DFT results

* Al₃Zr₁₀Sb₃ [P-62m]: r²SCAN interband contribution to ε2 at 3 eV 11, interband contribution to ε2 at 5 eV 10
* PdLaSiN [P4/nmm]: r²SCAN interband contribution to ε2 at 0.5 eV 25, interband contribution to ε2 at 0.75 eV 29, interband contribution to ε2 at 1 eV 12, interband contribution to ε2 at 1.25 eV 7.4, interband contribution to ε2 at 1.5 eV 6.2, interband contribution to ε2 at 2 eV 6.0
* Ga₂Mg₃La [C2/m]: r²SCAN interband contribution to ε2 at 0.5 eV 51, interband contribution to ε2 at 0.75 eV 44, interband contribution to ε2 at 1 eV 36, interband contribution to ε2 at 1.25 eV 34, interband contribution to ε2 at 1.5 eV 33, interband contribution to ε2 at 2 eV 26
* In₂Zn₂Y [I4/mmm]: r²SCAN interband contribution to ε2 at 3 eV 21, interband contribution to ε2 at 5 eV 5.4